Crystal	Symmetry	Case	Functional	Remark	Result	experiment
PdGe	F-43m	-	mBEEF	-	E_f -0.10 eV atom⁻¹	-
La2Cu2O5	Pbam	-0.8% biaxial strain in the (100) plane	PBEsol+DMFT	-	largest long-lived d-shell local moment in the paramagnetic state 0.776 Bohr magnetons; largest equal-time local magnetic moment of any d shell 0.919 Bohr magnetons	-
CuAuAgSn2	P3m1	-	PBEsol	without LO-TO splitting	highest phonon wavenumber at q = 0 (without LO–TO splitting) 185 cm⁻¹	-
C2Cl4N3P	Cmcm	at 4 GPa	PET-MAD-S 1.6+D3(BJ) (machine-learned potential)	without LO-TO splitting	highest phonon wavenumber at q = 0 (without LO–TO splitting) 1551 cm⁻¹	-
HfTiCSi	Pm	-	PET-OMAD-S (machine-learned potential)	-	bulk modulus K 162 GPa	-
CV2	P-3m1	+2% biaxial strain in the (11-20) plane, other dimensions held	PET-OMAD-S (machine-learned potential)	-	total energy per atom referenced to zero strain 13.56 meV per atom; average of the two in-plane principal stresses (tension taken as positive) 9.731 GPa	-
Hf2Mn3Fe	R-3m	-	GAM	doubtful: it includes the strain energy of another functional's geometry	E_f 0.04 eV atom⁻¹	-
Pb2SnS3	Pmmn	-	HSE06	-	d_max from Pb to its first coordination shell 3.342 Å	-
bismuth selenobromide	P21/m	-	r2SCAN+D3(BJ)	-	optical transition energy (median) 4.308 eV	-
germanium monoselenide	Pm-3m	-	r²SCAN	-	E_f 0.30 eV atom⁻¹	GeSe (Pnma): formation enthalpy = -50.3 kJ/mol (298.15 K)
CrOBrCl3	P1	-	r2SCAN0	doubtful: a missing or small moment may come from starting with too little spin, or none	calculated bandgap 1.21 eV	-
Ba2MgZnN	P4/mmm	-	rev-vdW-DF2	-	volume per atom 27.1 Å³ per atom	-
HfTiAg3	P4mm	-	PET-OMat-S (machine-learned potential)	-	Hill-averaged shear modulus G_H 37.30 GPa; polycrystalline Young's modulus (Hill) 100.9 GPa; C11 130.6 GPa; C12 118.2 GPa; C13 90.13 GPa; C33 166.6 GPa	-
GaGeP	P3m1	-	HSE06	-	absorption edge at α = 10 μm⁻¹ 2.740 eV; R at 589 nm 33.47 %; index of refraction at 589 nm 3.743; extinction coefficient at 589 nm 0.077; index of refraction at 193 nm 1.717; extinction coefficient at 193 nm 3.086	-
FeMnS3	P21/m	-	HSE06	-	largest on-site spin moment 3.623 Bohr magnetons	-
Sb4Te4Se3S	P1	-3% uniaxial strain along [010], other dimensions held	PBEsol	-	calculated bandgap 0.00 eV	-